Calculated properties

monoclinic Bi2S3Sb2Te3 (Pm) by sX-LDA -> theoretical minimum direct band gap 0.337 eV
tetragonal GeInMg2Sr (I4mm), at 4.5 GPa by DFT-PBEsol -> theoretical VBM–CBM gap 0.0 eV
tetragonal Mg4SrY3 (P4/mmm) by DFT-PBEsol -> lowest optical phonon frequency at Γ (imaginary shown as negative) 45.21 cm-1
InGaTe2 (I4/mcm) by DFT-PBEsol -> formation enthalpy -0.3 eV atom⁻¹
NaCl-type neptunium nitride by DFT-r2SCAN (remark: doubtful) -> atomic volume 15 Å³/atom
thortveitite-type scandium pyrogermanate by B3LYP -> theoretical minimum direct band gap 6.646 eV
tetragonal Co8Cr (I4/mmm) by GAM -> theoretical VBM–CBM gap 0.0 eV
monoclinic C6CrNbTa4 (P2/m) by DFT (LDA) -> N(E) within ~0.4 eV of EF 0.416 states/eV per atom, spin polarization near EF 9.29 %, maximum site-projected spin moment 1.645 Bohr magnetons